First-principles data

the reaction RuF5* + B* → RuF4* + BF* on Ru(0001) by harmonic transition-state theory on r2SCAN+rVV10//rev-vdW-DF2 (remark: the same calculation in rev-vdW-DF2 missed its lab check on barriers; further bonds break past the saddle) -> 200 °C forward rate constant per site at unit coverages, log10(k/s⁻¹) 4.4, 300 °C forward rate constant per site at unit coverages, log10(k/s⁻¹) 5.8, 400 °C forward rate constant per site at unit coverages, log10(k/s⁻¹) 6.8, log10(k_rev/s⁻¹) at 300 °C, per site at unit coverages -8.9
AlCl3 on amorphous SiO2 with 4.1 OH/nm², not dissociated, surface concentration 0.69E14 cm-2 by HSE06-D3//r2SCAN+rVV10 (remark: the same calculation in r2SCAN+rVV10 missed its lab check; one small patch, and a learned potential made the glass; counts from the monomer, though the vapour can be largely dimers; the surface is metastable, as it has a lower form) -> ΔE_ads (negative means binding) -1.88 eV
underdense amorphous InGaZnO4 of density 4.75 g/cm³, Zn atom (bonded to 4 O; 3.72 Å from the defect) at interstitial H (charge -1; as H on metal; nearest metals In at 1.9 Å, In at 1.9 Å, Ga at 3.2 Å, Ga at 3.2 Å and Zn at 3.3 Å) by LAK on r2SCAN geometries (remark: such values missed their lab check; a learned potential made the glass; usually not the lowest form at this charge; includes a lasting rearrangement of the glass) -> QCC C_Q for Zn-67 -26.9 MHz
P segregated at the fcc Cu Σ5 (310)[001] symmetric tilt GB, occupying Cu lattice sites, 1.24 solutes per nm² by LAK + Landauer transport (remark: the same calculation in r2SCAN missed its lab check on pure metals' clean boundaries; may not be converged) -> added area-specific resistance vs. the undoped boundary 0.102 fΩ m², specific resistance 0.259 fΩ m², electron reflection coefficient R (mean) 22.8 %, G/A (Landauer) 0.8813 ×10¹⁵ S/m²
amorphous In-Ga-Zn-O (In:Ga:Zn = 2:2:1), In atom (bonded to 4 O; 3.92 Å from the defect) at interstitial H (charge +1; as a hydroxyl; nearest metals In at 2.5 Å, In at 2.7 Å, In at 2.7 Å, In at 2.7 Å and Zn at 2.7 Å) by LAK on r2SCAN geometries (remark: such values missed their lab check, which had only other elements; a learned potential made the glass; includes a lasting rearrangement of the glass) -> quadrupole coupling constant C_Q of ¹¹⁵In -317 MHz
cubic ruthenium monoaluminide (RuAl) [#221], freestanding nanowire (growth direction [111], diameter 0.81 nm), modeled as a periodic Al10Ru10 cell of 20 atoms by r2SCAN (remark: magnetic here, unlike the bulk, perhaps spuriously) -> average bond length change upon relaxation from the ideal cut -1.8 %, maximum internuclear distance across the wire 7.1 Å
splitting of chemisorbed SiH4 into adsorbed SiH3 and a hydrogen adatom on Si-terminated NiSi2(111) by r2SCAN+rVV10//rev-vdW-DF2 (remark: the same calculation in rev-vdW-DF2 missed its lab check) -> activation energy from the adsorbed reactant 0.76 eV, transition-state energy referenced to the vapour-phase reactant 0.56 eV
shorted FeCAP made of (111)-oriented Pca21 Hf0.5Zr0.5O2 and Ru(0001) electrodes, 6 cation planes thick, ordered alloy, at -2% biaxial strain, hcp Ru strained to fit the film, abrupt single-domain model, polarization counted from cubic fluorite, at the interface that the polarization points away from by r2SCAN+rVV10 (remark: not checked against measurements) -> areal density of O(film)–Ru(electrode) contacts 11.5 per nm², minimum d(O–Ru) across the interface (film O, electrode Ru) 2.00 Å, average length of interfacial contacts between O atoms of the film and Ru atoms of the electrode 2.21 Å, areal density of Zr(film)–Ru(electrode) contacts 16.1 per nm², minimum d(Zr–Ru) across the interface (film Zr, electrode Ru) 3.00 Å, average length of interfacial contacts between Zr atoms of the film and Ru atoms of the electrode 3.43 Å
NbCl5 on Si(100)(2×1) with a single OH and a single H on each dimer, the OH groups aligned on one side of the row, not dissociated, surface concentration 0.85E14 cm-2 by HSE06-D3//r2SCAN+rVV10 (remark: not checked against measurements) -> ΔE_ads (negative means binding) -1.49 eV
m-HfO2(-111), clean surface, reaction Hf* + WCl6(g) → [1 W in Hf's place, with 2 Cl adsorbed]* + HfCl4(g) at a top Hf atom (originally bonded to 6 O), periodic surface cell, 1.31 nm² in area by ωB97M-V//r2SCAN+rVV10 (remark: not checked against measurements) -> conversion-step reaction energy (negative = exothermic) -2.58 eV
β-Ga2O3 [C2/m], Hf on Ga's site next to N on O's site, charge 0, at a 4-fold site of O and a 6-fold site of Ga, C1 symmetry, local vibrational mode: the only one, mainly a stretch of Ga-N by r2SCAN (remark: its lab check passed, but had no case like this; may lie within the host's longitudinal optical band) -> change in harmonic vibrational frequency on ¹⁵N labelling of the ¹⁴N atom of the defect -17.9 cm-1, harmonic isotopic shift on replacing a nearby ¹⁶O with ¹⁸O -3.8 cm-1
one Pd atom on free-standing monolayer h-BN with a single B vacancy, at 2% biaxial tension, where it lands by r2SCAN+rVV10 -> Bader charge of Pd 0.81 e, Pd magnetic moment (Hirshfeld) 0.50 μ_B, total magnetization 1 μ_B, d_min(Pd–N) 1.90 Å
gaseous CHF2CF2CHF2, name: 1,1,2,2,3,3-hexafluoropropane by binary-encounter-Bethe (BEB) theory on Hartree-Fock orbitals with an ωB97M-V threshold (remark: not checked against measurements; its ionization threshold is unsure) -> k_ion (Maxwellian electrons, kBT = 2 eV) 2e-17 m³/s, k_ion (Maxwellian electrons, kBT = 3 eV) 3e-16 m³/s, k_ion (Maxwellian electrons, kBT = 5 eV) 3.7e-15 m³/s, k_ion (Maxwellian electrons, kBT = 10 eV) 3.4e-14 m³/s
ZB indium monophosphide, In-site Nb (Nb_In), q = +2, n_def = 1 × 10²⁰ cm⁻³, no scattering by free carriers by PBEsol (partly with r2SCAN force constants) + T-matrix and Boltzmann transport (remark: the same calculation in r2SCAN missed its lab check on dopants that give free carriers; the defect's scattering is probably a little low; from a small supercell, whose images affect the defect strongly) -> decrease in the lattice contribution to the thermal conductivity at 300 K 61 %, excess thermal resistivity at 300 K 31 m K/kW
Ta(NMe2)5 adsorbed on bare C54-TiSi2(001), not dissociated, surface concentration 0.64E14 cm-2 by optB88-vdW (remark: not checked against measurements; the thin slab distorts; the surface is metastable, as it has a lower form; at best metastable, as a reacted form is lower in r2SCAN+rVV10) -> ΔE_ads (negative means binding) -1.64 eV
sapphire (aluminum(III) oxide), O-site Br (Br_O), charge state +1, free-carrier scattering neglected, defect concentration 1 × 10²⁰ cm⁻³, T = 300 K, RTA by r2SCAN + T-matrix and Boltzmann transport (remark: this method missed its lab check on dopants that give free carriers; the defect's scattering is probably a little low) -> upper cutoff frequency for 50% of the cumulative phonon thermal conductivity 4.1 THz, phonon MFP Λ at κ_cum/κL = 50% 49 nm
a free-standing (101) film of 8 cation layers cut from polar orthorhombic (Pca21) ZrO2, polar axis c, 1×2 cell, with 1 × (OH⁻ added on the positive face and H⁺ added on the negative face) per 74 Å² cell by r2SCAN+rVV10 (remark: not checked against measurements) -> E(parent bulk) − E(monoclinic P21/c bulk) 34.8 meV per cation
gas-phase electron–SiH2FBr collision process yielding the SiH2Br⁺ fragment ion, a neutral F atom and 2 free electrons by ωB97M-V//ωB97X-D3(BJ) (remark: not checked against measurements) -> thermodynamic threshold energy at 0 K 14.21 eV
clean W(110), reaction [S]* + Ru(EtCp)2 → EtCp* + [S]Ru(EtCp)* (Ru(EtCp)2 = bis(ethylcyclopentadienyl)ruthenium) at a full inhibitor layer of butanethiol (bound by BuSH → C4H9* + S* + ½ H2; 2.7 per nm²), A = 1.48 nm², P = 10 Pa by transition-state theory on rev-vdW-DF2//r2SCAN+rVV10 (remark: not checked against measurements; an unconfirmed saddle; with estimated vibrations) -> log10 k_fwd (k_fwd in s⁻¹, adsorbed reactant) at 250 °C -14.6
reaction Hf(N(CH3)2)N* + H* → HfN* + HN(CH3)2* on Hf/N-terminated HfN(100) by harmonic transition-state theory on rev-vdW-DF2 (remark: this method missed its lab check on barriers; the program warned about an electronic state; the saddle is only one stage's, and another may be higher; DFT didn't follow the whole path) -> 200 °C forward rate constant per site at unit coverages, log10(k/s⁻¹) -6.6, 300 °C forward rate constant per site at unit coverages, log10(k/s⁻¹) -3.0, 400 °C forward rate constant per site at unit coverages, log10(k/s⁻¹) -0.5, log10(k_rev/s⁻¹) at 300 °C, per site at unit coverages 7.3
decomposition of surface-bound C2H4 to surface-bound CH2CH and H on Mo(110) with 8.0 coadsorbed O atoms per nm², slab area 1.12 × 10⁻¹⁴ cm² per cell by RPBE//rev-vdW-DF2 (remark: not checked against measurements; the layer rearranges into a higher form than its reference, and a lower one may exist) -> reaction energy with each species adsorbed separately 0.18 eV
gas-phase reaction GeMe3(OEt) → GeMe3 + OEt by a collision-limit estimate on r2SCAN-D4//PBE0-D3(BJ) (remark: not checked against measurements) -> upper-bound log10 k(p→∞) at 200 °C, with k in s⁻¹ -20.6, upper-bound log10 k(p→∞) at 300 °C, with k in s⁻¹ -13.5, upper-bound log10 k(p→∞) at 400 °C, with k in s⁻¹ -8.6
layered hexagonal (held flat) GaN with La on 16.7% of the cation sites, clamped to the wurtzite phase's (0001) plane at -2% biaxial strain, one quasi-random Ga40La8N48 cell by r2SCAN+rVV10 (remark: not checked against measurements) -> relative energy with respect to the wurtzite film 472.6 meV per formula unit
gas-phase dissociative ionization e⁻ + NMe3 → CH2NMe2 + H⁺ + 2 e⁻, parent molecule: trimethylamine by PBE0-D3(BJ)//ωB97X-D3(BJ) -> thermodynamic threshold energy at 0 K 17.36 eV
cubic germanium (Ge) [#227], pure shear stress on the (111) plane in the [1-10] direction by r2SCAN -> strain along the plane normal under 1.4% shear 0.0 %, strain along the plane normal under 3.5% shear 0.0 %, strain along the plane normal under 7% shear 0.1 %, strain along the plane normal under 10.5% shear 0.3 %, strain along the plane normal under 14% shear 0.5 %, strain along the plane normal under 17.5% shear 0.7 %
unimolecular gas-phase decomposition of Cu(O2CH)2 to Cu(O2CH) + O2CH by r2SCAN-D4//ωB97X-D3(BJ) (remark: not checked against measurements) -> bond cleavage energy at 0 K 3.79 eV
Be-substituted rocksalt MgO (1 Be_Mg per 16-f.u. cell), (001)-oriented film under -2% biaxial strain, space group Cm by DD-PBE0 on r2SCAN+rVV10 geometries (remark: not checked against measurements) -> calculated band gap 8.2 eV
β-carborundum, N–B complex (N_C–B_C), ground-state structure at each charge state q by r2SCAN (remark: not checked against measurements) -> lowest eigenvalue of the elastic dipole tensor in charge state +1, with the Fermi level at the VBM (positive for lattice expansion) -2.6 eV, middle of the three eigenvalues of the elastic dipole P, charge state q = +1, Fermi level pinned at the VBM, P > 0 for expansion 5.7 eV, maximum eigenvalue of the elastic dipole tensor Pij for q = +1 and EF = E_VBM (positive = expansive) 5.9 eV
ZrO2:Fe (Pca2₁, 6.25% cation-site substitution, 1.56% of O sites vacant for charge balance), 0 GPa, Zr30Fe2O63 quasirandom supercell, single configuration by PBEsol (remark: not checked against measurements) -> a lattice parameter 5.245 Å, lattice parameter b 5.038 Å, unit-cell parameter c 5.070 Å
polar orthorhombic (Pca21) ZrO2 with Ca on 3.12% of the cation sites and compensating vacancies on 1.56% of the O sites, (001) film at -1% biaxial strain, one quasi-random Zr31CaO63 cell by PBEsol (remark: not checked against measurements) -> a lattice parameter 5.206 Å, lattice parameter b 5.004 Å, unit-cell parameter c 5.125 Å
amorphous In-Ga-Zn-O (In:Ga:Zn = 1:3:2), O atom (bonded to 1 In, 1 Ga and 1 Zn; 3.05 Å from the defect) at an O vacancy (charge +2; the missing O was bonded to 1 In, 1 Ga and 1 Zn; nearest metals Zn at 2.4 Å, In at 2.5 Å, Ga at 2.8 Å, Zn at 3.1 Å and Zn at 3.3 Å) by r2SCAN (remark: such values missed their lab check; a learned potential made the glass) -> nuclear quadrupole coupling constant C_Q of ¹⁷O 5.01 MHz, electric field gradient asymmetry parameter 0.66
the gas-phase ion-pair formation e⁻ + ClO → O⁺ + Cl⁻ + e⁻ by ωB97M-V//ωB97X-D3(BJ) (remark: not checked against measurements; unsure, as CCSD(T) disagrees) -> thermodynamic threshold energy at 0 K 12.98 eV